GGA-PBEsol run on Se3Zr2 in R-3 finished: ΔEf = -1.40 eV per atom